First-principles data

transition-state theory on RPBE with PBEsol's prefactor predicts that a single Sb adatom at a B step (with a triangular microfacet) of Rh(111) (remark: the same calculation in r2SCAN+rVV10 missed its lab check on barriers; the prefactor is assumed, and may be tenfold off) has a rate per path of descending the step by exchange (25 °C) of 9800 s⁻¹, a rate per path of descending the step by exchange (100 °C) of 460000 s⁻¹, a rate per path of descending the step by exchange (250 °C) of 3.7e+07 s⁻¹ and a rate per path of descending the step by exchange (400 °C) of 4.2e+08 s⁻¹.